Simulation summary

1. C$_{12}$H$_8$FeN$_{10}$ in #12: r2SCAN+rVV10 stiffness matrix element C$_{11}$ 24.8 GPa, stiffness matrix element C$_{12}$ 7.3 GPa, stiffness matrix element C$_{13}$ 15.2 GPa, stiffness matrix element C$_{22}$ 58.6 GPa, stiffness matrix element C$_{23}$ 17.9 GPa, stiffness matrix element C$_{33}$ 40.0 GPa
2. Na2ThF6 in P321: r2SCAN modulus of rigidity (G) 29.1 GPa, Young's modulus 74.7 GPa, lateral contraction ratio ν 0.28, calculated density 5.54 g/cc, bulk modulus 56.0 GPa, universal anisotropy index (5G_V/G$_R$ + K$_V$/K$_R$ − 6) 0.63
3. Y5Mg in P4/mmm: r2SCAN ρλ figure of merit along the worst transport axis 113 ×10⁻¹⁶ Ω m²
4. C$_{15}$H$_{14}$BrN in #9: r2SCAN + SOC VB spin splitting 0.00 meV, SOC-induced conduction-band spin splitting 0.00 meV
5. LiCuF$_2$ in #166: r2SCAN computed lowest direct bandgap 3.20 eV
6. HfZrCuZn in F-43m: r2SCAN perceptual lightness L* 77, a* coordinate in CIELAB color space -2, CIELAB b* 8, colour coordinate C* (CIELAB) 8
7. TlZnF6 in R-3: r2SCAN DOS at E$_F$ with SOC 0.34 per eV per atom
8. Y4GeS3 in I4/mmm: r2SCAN mean Bader charge on yttrium atoms 1.76 e, mean Bader charge on germanium atoms -2.13 e, mean Bader charge on sulfur atoms -1.63 e
9. SrNiOsO$_6$ in #149: HSE06 maximum absolute site-projected moment within Ni spheres 1.67 μB
10. LiV2O3(PO4) in P21: r2SCAN+U E$_f$ -2.5 eV per atom
11. Ba$_3$PtAl$_{10}$O$_{20}$ in #12: r2SCAN computed energy band gap 3.2 eV
12. Ba8AsN4 in C2/m: r2SCAN+rVV10 computed energy band gap 0.0 eV
13. SrLaGaO4 in Cmcm: r2SCAN electron DOS mass m$_{de}$ 0.65 m0, conduction-band effective DOS at 300 K 1.3e+19 cm^-3, E$_{CB2}$ − E$_{CB1}$ 1.05 eV, hole eff. mass 2.4 m0, hole DOS mass m$_{dh}$ 8.3 m0, effective density of states in the valence band at 300 K 6e+20 cm^-3
14. Eu(CH$_3$ON)$_2$(HCO$_2$)$_3$ in #5: r2SCAN opposite-spin valence band edge below the VBM 0.20 eV, opposite-spin CBM relative to the overall CBM 3.87 eV
15. TlMoF$_4$ in #15: r2SCAN+U Mo-site μ$_{spin}$ magnitude (incl. SOC) 1.71 μB
16. Ra$_3$CaTa$_2$O$_9$ in #164: r2SCAN electron band mass 0.92 m0
17. Sr$_2$(SO$_3$)(SO$_4$) in #8: r2SCAN shifted to the HSE06 gap 589 nm refractive index along an indicatrix axis inclined at 11° to a 1.62, refractive index at 589 nm at 32° to the c axis 1.67, refractive index n$_b$ at 589 nm 1.69
18. KTi(CO3)(PO4) in P21, No. 4: HSE06 computed energy band gap 4.7 eV
19. Pt$_7$BiSb$_2$ in #139: r2SCAN Sb quadrupolar coupling constant C$_Q$ (absolute value) 61.4 MHz, position of the highest-frequency peak in the antimony NQR spectrum 18.4 MHz
20. K$_3$LaAc$_2$S$_6$ in #12: r2SCAN+rVV10 occupation n_5f per Ac atom 0.5, VBM-referenced center of mass of the occupied Ac 5f partial DOS -1.57 eV, occupation n_3p per S atom 4.9, VBM-referenced center of mass of the occupied S 3p partial DOS -0.83 eV
21. BiScV$_2$O$_8$ in #164: r2SCAN ratio of bulk modulus to shear modulus 3.44, v$_l$ 5.69 km/s, transverse elastic wave velocity v$_t$ 2.60 km/s, average elastic wave velocity v$_m$ 2.93 km/s, Debye characteristic temperature 357 K, minimum lattice thermal conductivity 1.0 W/m-K
22. Rh$_6$IrPt in #123: r2SCAN interband part of Im ε(ω) at a photon energy of 3 eV 16, interband part of Im ε(ω) at a photon energy of 5 eV 3.9
23. ScHfPt4Al2 in P-6m2: r2SCAN EFG tensor eigenvalue V$_{zz}$ for Sc -2.57 ×10²¹ V/m², asymmetry parameter of the electric field gradient at Sc 0.00, Sc quadrupolar coupling constant C$_Q$ (absolute value) 13.7 MHz, position of the highest-frequency peak in the scandium NQR spectrum 2.93 MHz, EFG tensor eigenvalue V$_{zz}$ for Hf -14.9 ×10²¹ V/m², asymmetry parameter of the electric field gradient at Hf 0.00
24. C12H12AgCuN3O7 in P-1: r2SCAN+rVV10 shifted to the HSE06 gap RI at 589 nm (vibration direction 34° from b) 1.55, 589 nm refractive index along an indicatrix axis inclined at 29° to a 1.71, refractive index at 589 nm at 33° to the c axis 1.94
25. SrLaB12 in Fm-3m: r2SCAN mean Bader charge on strontium atoms 1.50 e, mean Bader charge on lanthanum atoms 1.81 e, mean Bader charge on boron atoms -0.28 e
26. BaAu3Al in Immm: r2SCAN mean atomic volume 25 Å³/atom
27. Ca$_2$ScPt$_4$Ge$_3$ in #115: r2SCAN mean atomic volume 19 Å³/atom
28. Hf4Fe3Cu in P4/mmm: r2SCAN modulus of rigidity (G) 67.0 GPa, Young's modulus 174 GPa, lateral contraction ratio ν 0.30, calculated density 12.4 g/cc, bulk modulus 143 GPa, universal anisotropy index (5G_V/G$_R$ + K$_V$/K$_R$ − 6) 0.11
29. C$_9$H$_{10}$BrNO$_4$S in #2: r2SCAN+rVV10 shifted to the HSE06 gap direct absorption onset at α = 1 μm⁻¹ 4.81 eV, computed offset of the absorption onset above the band gap 0.08 eV, direct absorption onset at α = 10 μm⁻¹ 4.86 eV, 589 nm absorption coefficient due to k-conserving transitions 0.00 per μm, photovoltaic efficiency limit of a 0.5 μm film from direct optical transitions 0.0 %
30. SrLaNiRuO$_6$ in #7: r2SCAN+U Curie–Weiss temperature -30 K
31. ZnMn$_4$S$_8$ in #216: r2SCAN E$_f$ -0.8 eV per atom
32. La2Ni12Si7 in P-6: r2SCAN shortest Ni–Si distance 2.20 Å, shortest La–Ni distance 3.00 Å, shortest La–Si distance 3.06 Å